DFT results

Within r²SCAN, the calcium manganese hafnium selenide CaMnHf2Se6 (P212121) is found to have an energy of formation of -1.52 eV per atom.